{"compound": "AlInAs2 on Ga3InAs4 at −1% strain, cation first, with Si–Si pairs", "method": "PBEsol", "strain magnitude in the barrier [%]": 2.92}
{"compound": "Al2CO", "space_group": "I-42d", "method": "HSE06+D3", "cell volume per atom [Å3/atom]": 10.9}